Calculated properties

- SrMgIrO6 [No. 149]: r²SCAN magnetization 0.093 T, spin polarization P at the Fermi energy 90 %
- ZnInVCl6 [No. 5]: r2SCAN+U+rVV10 magnetization 0.10 T
- La6SbO12 [No. 148]: r²SCAN magnetization 0.038 T, spin polarization P at the Fermi energy -95 %
- ordered Hf0.75Zr0.25V2 [No. 156]: r²SCAN magnetization 0.23 T, spin polarization P at the Fermi energy -21 %
- ordered Cs0.5Na0.5N2 [No. 141]: r²SCAN magnetization 0.17 T, spin polarization P at the Fermi energy 55 %
- UTa3O10 [No. 70]: r2SCAN+U magnetization 0.062 T
- Fe9ZnSi2 [No. 139]: r²SCAN magnetization 1.81 T, spin polarization P at the Fermi energy -35 %
- TiTaCo [Fddd]: r²SCAN magnetization 0.077 T, spin polarization P at the Fermi energy 3 %